{"compound": "SrCaCd2P3", "space_group": "Cm, no. 8", "method": "PBEsol+D3(BJ)", "remark": "doubtful: it includes the strain energy of another functional's geometry", "formation energy [eV per atom]": -0.75}
{"compound": "TiTa5Ni2", "space_group": "P-4m2", "method": "hybrid DFT (HSE06)", "formation energy [eV per atom]": -0.08}
{"compound": "ScCu2Al3", "space_group": "P6/mmm, no. 191", "method": "r2SCAN+SOC", "remark": "doubtful: it includes the strain energy of another functional's geometry", "formation energy [eV per atom]": -0.39}
{"compound": "Nb3TaCo4Si4", "space_group": "Pmm2", "method": "PET-OMat-S (machine-learned potential)", "formation energy [eV per atom]": -0.30}